La<sub>2</sub>PdGe<sub>2</sub> (C2/m), neutral Ge-on-Pd antisite defect (GePd), 30-atom host supercell by rev-vdW-DF2 -> density of states within about 0.4 eV of the Fermi level 0.616 states/eV per atom